DFT results

According to HSE06 hybrid DFT, a (110) surface slab of InPt₂Sc (about 9 Å thick, with Mg for the outermost In) has a work function of 4.0 eV.

According to DFT (PBEsol), neutral Sn on the Bi site (Sn_Bi) in Bi₂SnIn₉ (space group P4/mmm, tetragonal) (24-atom cell) has a density of states within about 0.4 eV of the Fermi level of 0.505 states/eV per atom.